Calculated properties

Calculations on a defect pair of silicon substituting for zirconium and silicon substituting for zirconium (SiZr–SiZr) in monoclinic zirconia (space group P21/c) (charge -1, spin 1/2, about C1 symmetry, nucleus: Zr with 7 O at 2.08 to 2.46 Å, with the most spin) with DD-PBE0 on HSE06 geometries (remark: hardly checked against measurements for such a metal; this charge is never the stable one; the orbital term is left out, and may be large; the isotropic part lacks core polarization) yield an axial ⁹¹Zr hyperfine coupling b (A∥ = a + 2b) of -10.4 MHz.